According to transition-state theory on ωB97M-V//r2SCAN+rVV10, the reaction Mo(cht)(CO)3 → Mo(cht)(CO)2* + CO (Mo(cht)(CO)3 = tricarbonyl(cycloheptatriene)molybdenum) at a full inhibitor layer of bis(dimethylamino)dimethylsilane (bound by SiMe2(NMe2)2 + H* → SiC4H12N* + C2H7N; 2.1 per nm²), less one molecule per cell, on amorphous SiO₂ with 4.1 OH/nm² (10 Pa gas pressure, 1.45 nm² cell) (remark: not checked against measurements; one patch of a glass that a learned potential made; the reference layer relaxed to a lower form; the separated products may be too high; the slab has a lower form; with estimated vibrations) has a Arrhenius activation energy of desorption of the gaseous product (250 °C) of 0.45 eV and a log10 of the rate constant of desorption of the gaseous product in s⁻¹ (250 °C) of 9.2.